{"compound": "RbNb2O4", "space_group": "Cmc21", "method": "r2SCAN", "remark": "the magnetic order is undecided", "largest atomic moment [μB]": 0.05, "magnetisation [T]": 0.03, "size of the spin polarisation at Fermi level [%]": 62, "lead of parallel spins over the best other order [meV per magnetic atom]": 1}
{"compound": "trigonal Tl2Fe2Mo2O13", "space_group": "P312, #149", "method": "r2SCAN", "largest atomic moment [μB]": 3.61, "magnetisation [T]": 0.00, "lead of parallel spins over the best other order [meV per magnetic atom]": -64}
{"compound": "LiCu2NiS4", "space_group": "I-42m", "method": "r2SCAN", "largest atomic moment [μB]": 0.98, "magnetisation [T]": 0.10, "size of the spin polarisation at Fermi level [%]": 40, "lead of parallel spins over the best other order [meV per magnetic atom]": 16}
{"compound": "Na3UCl7", "space_group": "P63mc", "method": "r2SCAN+rVV10", "remark": "the magnetic order is undecided", "largest atomic moment [μB]": 1.86, "magnetisation [T]": 0.09}
{"compound": "hexagonal VNiAs", "space_group": "P-62m, #189", "method": "r2SCAN", "largest atomic moment [μB]": 1.81, "magnetisation [T]": 0.00, "size of the spin polarisation at Fermi level [%]": 0.0, "lead of parallel spins over the best other order [meV per magnetic atom]": -28.1}
{"compound": "hexagonal YMnZn", "space_group": "P-62m, #189", "method": "r2SCAN", "largest atomic moment [μB]": 4.12, "magnetisation [T]": 0.27, "size of the spin polarisation at Fermi level [%]": 21, "lead of parallel spins over the best other order [meV per magnetic atom]": -75}
{"compound": "tetragonal CoFeF6", "space_group": "P4_2nm, #102", "method": "r2SCAN+U", "largest atomic moment [μB]": 4.05, "magnetisation [T]": 0.12, "lead of parallel spins over the best other order [meV per magnetic atom]": -92.4}
{"compound": "Mn2PSe", "space_group": "C2", "method": "r2SCAN+rVV10", "largest atomic moment [μB]": 3.89, "magnetisation [T]": 0.00, "size of the spin polarisation at Fermi level [%]": 0.0, "lead of parallel spins over the best other order [meV per magnetic atom]": -23.7}
{"compound": "orthorhombic FeOCl·2H2O", "space_group": "Pmmn, #59", "method": "r2SCAN+U+rVV10", "largest atomic moment [μB]": 3.72, "magnetisation [T]": 0.00, "lead of parallel spins over the best other order [meV per magnetic atom]": -199}
{"compound": "K2RuTaO6", "space_group": "P4/mmm", "method": "r2SCAN", "largest atomic moment [μB]": 1.28, "magnetisation [T]": 0.00, "lead of parallel spins over the best other order [meV per magnetic atom]": -278}
{"compound": "hexagonal Hf3Co2PdSn3", "space_group": "P-62m, #189", "method": "r2SCAN", "largest atomic moment [μB]": 1.09, "magnetisation [T]": 0.00, "size of the spin polarisation at Fermi level [%]": 0.0, "lead of parallel spins over the best other order [meV per magnetic atom]": -117}
{"compound": "triclinic CsNiO2", "space_group": "P-1, #2", "method": "r2SCAN+U", "largest atomic moment [μB]": 1.79, "magnetisation [T]": 0.00, "lead of parallel spins over the best other order [meV per magnetic atom]": -17.4}